Calculated properties

crystal & case & theory & remark & result \\
\hline
clean TiN(100) slab & surface Ti atom (bonded to 5 N, and to Cl of the adsorbate; 0.1 Å above the adsorbate-free surface's top heavy atom; one of 2 alike) beside reacted Cl2 (split into 2 × Cl (on Ti)), surface concentration Γ = 0.86 nm⁻² & PBEsol ΔSCF on r2SCAN+rVV10 geometries & its lab check passed, but had no case like this; other products may be lower & Ti 2p3/2 relative binding energy (substrate line set to zero) 0.51 eV \\
clean C54-TiSi2(001) slab & surface Ti atom (bonded to 8 Si, and to Cl of the adsorbate; 0.1 Å above the adsorbate-free surface's top heavy atom; one of 2 alike) beside intact adsorbed ZrCl4, surface concentration Γ = 0.64 nm⁻² & RPBE ΔSCF on r2SCAN+rVV10 geometries & its lab check passed, but had no case like this; the thin slab distorts; the surface is metastable, as it has a lower form; partly dissociated, with a bond stretched by over 18% & Ti 2p3/2 relative binding energy (substrate line set to zero) 0.69 eV \\
bare anatase TiO2(101) & surface Ti atom (bonded to 5 O; 0.9 Å below the surface's top heavy atom; one of 6 alike) & r2SCAN ΔSCF on r2SCAN+rVV10 geometries & less sure for a transition metal in a compound & Ti 2p3/2 relative binding energy (substrate line set to zero) -0.14 eV; initial-state contribution to the substrate-referenced titanium 2p3/2 binding-energy shift -0.43 eV; relaxation contribution to the Ti 2p3/2 chemical shift with respect to the substrate peak 0.29 eV \\
adsorbate-free CoSi2(111) cut to expose an intact Si-Co-Si sandwich layer & Ti atom (in Cl3Ti; bonded to 3 Cl, and to 4 Si and 3 Co of the surface) of reacted TiCl4 (split into Cl3Ti (on Co and Si) and Cl (on Co and Si)), surface concentration Γ = 0.91 nm⁻² & RPBE ΔSCF on r2SCAN+rVV10 geometries & not checked against measurements; other products may be lower; less sure for a transition metal in a compound & titanium 2p3/2 core-electron binding energy shift (ΔCEBE) from Ti bonded to 4 Cl in gaseous TiCl4, after addition of the work function of the surface without adsorbate -4.79 eV \\
OH-terminated amorphous SiO2 (4.1 OH nm⁻²) & Ti atom (bonded to 4 I, and to 2 O of the surface) of intact adsorbed TiI4, surface concentration Γ = 0.69 nm⁻² & r2SCAN ΔSCF on r2SCAN+rVV10 geometries & not checked against measurements; one small patch, and a learned potential made the glass; the surface is metastable, as it has a lower form; less sure for a transition metal in a compound & core-level Ti 2p3/2 binding-energy shift (relative to Ti bonded to 4 I in gaseous titanium tetraiodide) -0.68 eV; initial-state part of the Ti 2p3/2 shift (relative to Ti bonded to 4 I in gaseous titanium tetraiodide) 0.08 eV; final-state (screening) part of the Ti 2p3/2 shift (relative to Ti bonded to 4 I in gaseous titanium tetraiodide) -0.76 eV \\
β-Si3N4(0001) surface with 6.0 NH2 and 6.0 NH groups per nm² & Ti atom (in C6H18N3Ti; bonded to 3 N, and to N of the surface) of the adsorbed product of the step N-H* + Ti(NMe2)4 → N-Ti(NMe2)3* + HNMe2, surface concentration Γ = 0.67 nm⁻² & PBEsol ΔSCF on r2SCAN+rVV10 geometries & not checked against measurements; the product may have lower forms; less sure, as electrons probably drifted into a level that the hole pulls down; less sure for a transition metal in a compound & core-level Ti 2p3/2 binding-energy shift (relative to Ti bonded to 4 N in gaseous Ti(NMe2)4) -0.62 eV \\
bare TiC(100) & surface Ti atom (bonded to 5 C; 0.1 Å below the surface's top heavy atom; one of 13 alike) & PBEsol ΔSCF on r2SCAN+rVV10 geometries & its lab check passed, but had no case like this & Ti 2p3/2 relative binding energy (substrate line set to zero) -0.18 eV \\
clean (110) surface of tungsten & Ti atom (in C6H18N3Ti; bonded to 3 N, and to 2 W of the surface) of the adsorbed product of the step Ti(NMe2)4 → Ti(NMe2)3* + NMe2*, surface concentration Γ = 0.88 nm⁻² & RPBE ΔSCF on r2SCAN+rVV10 geometries & not checked against measurements; the product may have lower forms; less sure for a transition metal in a compound & core-level Ti 2p3/2 binding-energy shift (relative to Ti bonded to 4 N in gaseous Ti(NMe2)4, after adding the adsorbate-free surface's work function) -1.44 eV \\